We ran r2SCAN on an O atom (bonded to 4 Zn; 2.51 Å from the defect) at an O vacancy holding one H (charge -1; as H on metal; the missing O was bonded to 2 In and 2 Zn; nearest metals In at 1.4 Å, In at 2.3 Å, Zn at 2.4 Å, Zn at 3.1 Å and Zn at 3.1 Å) in amorphous mixed oxide of indium, gallium and zinc in the atomic proportions 2:1:3 (remark: not checked against measurements; a learned potential made the glass; it may ionize in a larger cell; metals trap two of the electrons, and in HSE06 such forms are almost never as stable as charge +1; without the cell's charged background, about 0.2 eV higher per unit of positive charge; with the core hole its sign may differ) and found that its O 1s XPS binding energy shift (initial-state approximation) referenced to the mean of all O sites in the defect-free film is -0.14 eV and its O 1s binding energy shift in the initial-state approximation, relative to the same atom without the defect is -0.48 eV.
We ran PBEsol on the band of the Hf-N stretch of N bonded to two C and Hf (mixed with the N-C stretch of CH3 bonded to N; the lower in wavenumber of 2 such; one mode per cell) at the reacting site before the step O-H* + (O)2Hf(NEtMe)2* → (O)3Hf(NEtMe)* + HNEtMe (earlier: Hf(NEtMe)4 binds at O-H and loses NEtMe as HNEtMe, then the grafted group loses NEtMe as HNEtMe to another O-H) on amorphous SiO2 with 4.1 OH per nm² (1.5 nm² cell) (remark: not checked against measurements; one small patch, and a learned potential made the glass; rough, from few k-points) and found that its in-plane IR intensity per cell (x + y) is 0.1 km/mol.
When the reaction 1/2 Cl2(g) → Cl(surface) on tungsten (110) surface with a half-monolayer (2×1) oxygen overlayer in threefold hollow sites, after adsorption of 3.5 chlorine atoms per square nanometer (1.13 nm² supercell) is calculated with RPBE//r2SCAN+rVV10 (remark: r2SCAN+rVV10 missed its lab check), the average reaction energy from zero to this coverage is -1.81 eV.
We ran rev-vdW-DF2 on In/1T-HfS2 monolayer (single adatom) (unreacted with the surface) (remark: the same calculation in r2SCAN+rVV10 missed its lab check) and found that its −E_ads, relative to the free atom (positive for stable adsorption) is 2.34 eV.
When P adlayer on the Al-terminated NiAl(100) surface (supercell area of 1.0 nm²) is calculated with r2SCAN+rVV10//rev-vdW-DF2 (remark: not checked against measurements; lies above a mixture of thinner and denser layers in rev-vdW-DF2), the E_form per adsorbate (mean, 7.0 nm⁻², reference states PH3(g), H2(g)) is -1.21 eV and the E_form per adsorbate (mean, 8.0 nm⁻², reference states PH3(g), H2(g)) is -1.04 eV.
We ran r2SCAN+rVV10 on SiH2Cl2 adsorbed on the bare (111) surface of Si in a (2×2) adatom plus rest-atom reconstruction (molecularly adsorbed at 0.65 per nm²) (remark: at best metastable, as a reacted form is lower in r2SCAN+rVV10) and found that its Bader charge on the adsorbate (net, positive for electron loss) is -0.05 e and its vacuum-level change caused by the adsorbate is -0.11 eV.
When interstitial H near the interface of SiO2 on relaxed Si0.25Ge0.75(001) (z = 8.7 Å into Si0.25Ge0.75 from interface 1, at charge +1 1 Ge and 1 Si neighbours, at charge -1 1 Si neighbours) is calculated with HISS (remark: one site in one model; shallow levels aren't counted; its depth differs with its charge), the energetically favoured charge state with EF at the top of the Si0.25Ge0.75 valence band is 1 e and the stable charge state at the CBM of Si0.25Ge0.75 is -1 e.
We ran r2SCAN molecular dynamics on one impact of a neutral 15 eV Ar atom on rearranged form of amorphous Al2O3 with F (incident along the normal, aimed at a point 0.1 Å from the highest Al atom, on a line that passes 0.84 Å from F 1.3 Å above the top and 0.10 Å from Al at the top, slab at 0 K) (remark: one trajectory, not a mean; a learned potential made the glass) and found that its final Ek(remaining atoms) at t = 267 fs is 4.87 eV, its net potential energy gained by the end of the 267 fs simulation is 6.04 eV and its time-integrated power lost through damping to the surrounding solid at the end of the 267 fs trajectory is 3.42 eV.
When antipolar orthorhombic (Pbca) HfO2 with Be on 3.12% of the cation sites and compensating vacancies on 1.56% of the O sites (clamped to the polar phase's (111) plane at 0% biaxial strain, in its own lowest orientation, one quasi-random Hf31BeO63 cell) is calculated with PBEsol (remark: not checked against measurements), the pseudocubic lattice parameter, shortest axis is 5.012 Å, the median of the three pseudocubic lattice parameters is 5.032 Å and the maximum pseudocubic lattice parameter is 5.224 Å.
We ran PBE0-D3(BJ)/SMD//B3LYP-D4 on the aqueous cleavage of the Si-O bond of Si(CH3)(OH)2-OSiH3 (a cluster model of a low-k organosilicate) by water (helped by acetic acid) (plus 3 explicit H2O, etchant conc. 1 M, proceeding associatively on a path other than the lowest found) (remark: this method missed its lab check) and found that its ΔG‡ at 25 °C (maximum rise in G from the reactants or any prior minimum) is 91.1 kJ mol⁻¹.
We ran r2SCAN on F trapped at a vacancy of C in W2C (P-31m) (the lowest of the inequivalent C sites, F next to 6 W and 1 C, including the vacancy's formation, F taken from HF with release of H2, removed C referred to the pure element) (remark: not checked against measurements) and found that its dissolution energy neglecting zero-point vibrations is 2.72 eV and its ZPE-corrected solution energy is 2.66 eV.
We ran HSE06 ΔSCF on r2SCAN+rVV10 geometries on an F atom (bonded to W; one of 2 alike) of intact adsorbed WF6 on clean (001) face of HfO2 in the monoclinic phase (surface coverage 0.95 nm⁻²) (remark: not checked against measurements; the surface is metastable, as it has a lower form; at best metastable, as a reacted form is lower; a bond of the surface opens; less sure, as electrons probably drifted into a level that the hole pulls down) and found that its F 1s binding energy shift relative to F bonded to W in gas-phase WF6 is -1.40 eV.
We ran r2SCAN on an O atom (neighbours Ga at 1.88 Å (which has 4 O), Ga at 1.99 Å (4 O), Zn at 2.11 Å (4 O), Ga at 2.12 Å (4 O); 3.59 Å from the defect) at interstitial H (charge -1; as H on metal; nearest metals Ga at 1.6 Å, In at 2.1 Å, Zn at 2.9 Å, Zn at 3.4 Å and Zn at 3.4 Å) in amorphous mixed oxide of indium, gallium and zinc in the atomic proportions 1:2:1 (remark: not checked against measurements; a learned potential made the glass; usually not the lowest form at this charge; includes a lasting rearrangement of the glass; without the cell's charged background, about 0.2 eV higher per unit of positive charge; with the core hole its sign may differ) and found that its O 1s XPS binding energy shift (initial-state approximation) referenced to the mean of all O sites in the defect-free film is 0.71 eV and its O 1s binding energy shift in the initial-state approximation, relative to the same atom without the defect is 0.45 eV.
When the band of the Ge-Si stretch of SiH3 bonded to Ge (one mode per cell) at the reacting site after the step SiH4(g) → SiH3* + H* (at the two atoms of one dimer (bare Ge and bare Ge)) on otherwise Cl-terminated Ge(001)-2×1 (2.6 nm² surface cell) is calculated with PBEsol (remark: not checked against measurements; the product may have lower forms; rough, from few k-points), the in-plane IR intensity per cell (x + y) is 0.6 km/mol.
When an Al–Ga defect pair (Al_Zr–Ga_Hf) in HfZrO4 (Pc, #7) (polar orthorhombic phase, Hf and Zr in alternate (001) planes, charge -1, spin 1/2, about C1 symmetry, nucleus: Hf with 7 O at 2.02 to 2.27 Å, 3.23 Å from the atom with the most spin) is calculated with DD-PBE0 on HSE06 geometries (remark: this charge is never the stable one), the ∫(ρ↑ − ρ↓) dV over the atom's Voronoi cell is -0.002 electrons.
When Hg on Ge's site in rutile GeO2 (P42/mnm) (net spin 2 μB at charge 0 and 1 μB at charge -1) is calculated with HSE06 (remark: from an extrapolated curve; such barriers missed their lab check, and real ones can be far lower), the classical electron-capture energy barrier from the crossing of the configuration-coordinate curves, initial charge 0 is 0.43 eV.
We ran transition-state theory on RPBE with r2SCAN+rVV10's prefactor on a single Rh adatom at a B step (with a triangular microfacet) of Au(111) (remark: the same calculation in r2SCAN+rVV10 missed its lab check on barriers; the adatom is metastable, as it's lower once it enters or rearranges the surface; functionals disagree on its spin) and found that its terrace hopping rate per path at 25 °C is 4e+09 s⁻¹, its terrace hopping rate per path at 100 °C is 1.4e+10 s⁻¹ and its terrace hopping rate per path at 250 °C is 5.8e+10 s⁻¹.
We ran rev-vdW-DF2 on Mo(acac)3 adsorbed on Mo(110) precovered with 14.3 Al per nm² (1.75 nm² cell, acac: acetylacetonate) (remark: this method missed its lab check on clean surfaces) and found that its ΔE_ads (negative for stable adsorption) is -0.68 eV.
When a RuAl(110)/Pca2_1-HfO2(001)/RuAl(110) heterostructure under short-circuit boundary conditions (8 cation planes thick, CsCl-type RuAl strained to fit the film, abrupt single-domain model, polarization counted from cubic fluorite, polarized from bottom to top, with one O moved from the film's outermost layer into the electrode at the top interface, one per 79 Å², neutral cell) is calculated with r2SCAN+rVV10 (remark: not checked against measurements), the Bader electron transfer from the defect to the bottom electrode atoms is -0.01, the electrons transferred from defect to top-electrode atoms (Bader) is -0.52, the AIM charge of the moved O is -1.40 e and the depth of the moved O beyond the electrode's first metal plane is 1.32 Å.
When Si2N2O (Cmc2_1, #36) (sinoite, cell setting a > b > c, stretched along [100] with the remaining stresses relaxed) is calculated with r2SCAN (remark: past the first instability in r2SCAN), the lateral strain in the [010] direction at 30% elongation is -10.1 %, the lateral strain in the [010] direction at 31.7% elongation is -11.1 %, the lateral strain in the [010] direction at 32.5% elongation is -12.1 % and the lateral strain in the [010] direction at 33.1% elongation is -13.1 %.
When magnesium impurity atoms dissolved in Os (P6_3/mmc, #194) is calculated with r2SCAN (remark: this method missed its lab check on differences between solutes), the Q_vac (equilibrium, from the most stable site) is 6.10 eV.
When the aqueous cleavage of the Si-O bond of Si(OSi(OH)3)2(OH)-OSi(OH)3 (a cluster model of SiO2) by water (helped by H3PO4) (explicit solvation by 3 further H2O, 1 mol dm⁻³ etchant, by an associative mechanism) is calculated with ωB97M-V/SMD//B3LYP-D4 (remark: this method missed its lab check), the ΔEel(separated reactants → reactant complex) is -74.8 kJ mol⁻¹, the electronic energy of the Si–O bond-forming first transition state with respect to the separated reactants is -24.7 kJ mol⁻¹, the electronic energy of formation of the first intermediate (adduct) from the isolated reactants is -26.5 kJ mol⁻¹, the ΔE(TS2, H transfer) relative to separated reactants is -14.3 kJ mol⁻¹, the electronic energy ΔE of intermediate 2 (adduct) referenced to the free reactants is -17.0 kJ mol⁻¹ and the electronic energy of the silicon–oxygen bond cleavage transition state (TS3) referenced to the infinitely separated reactants is -5.2 kJ mol⁻¹.
When an In atom (bonded to 6 O; 3.05 Å from the defect) at an O vacancy holding two H (charge +2; as one H on metal and a hydroxyl; the missing O was bonded to 4 In; nearest metals In at 1.9 Å, In at 2.0 Å, In at 2.4 Å, In at 2.6 Å and In at 3.3 Å) in In-Zn-O in the amorphous phase (In:Zn at. ratio 2:1) is calculated with r2SCAN (remark: such values missed their lab check, which had only other elements; a learned potential made the glass; includes a lasting rearrangement of the glass), the indium-115 quadrupolar coupling C_Q is -100 MHz and the EFG tensor asymmetry is 0.85.
We ran r2SCAN+rVV10 on an antiparallel bilayer of GaSe-type AlTe sliding from AbbA BaaB to AbbA CbbC stacking (sites labeled bottom to top, uppercase for anions and lowercase for cations) (remark: not checked against measurements) and found that its interlayer binding energy (in AbbA BaaB stacking) is 13.63 meV/Å², its energy barrier to sliding out of AbbA BaaB stacking is 16.94 meV per unit cell, its sliding barrier per area (out of AbbA BaaB stacking) is 1.177 meV/Å², its sliding energy barrier out of the AbbA CbbC stacking is 14.04 meV per unit cell and its peak interlayer shear stress (out of AbbA BaaB stacking) is 240 MPa.